InCrO3(001) slab (#62), 5.2 Å film by MACE-MPA-0 (machine-learned potential) (remark: not the ground state) -> surface energy σ 1.39 J/m2
WMoIr3Co3 (#187), neutral Co monovacancy, 24-atom cell by HISS (remark: doubtful) -> M_tot per cell 12.87 Bohr magnetons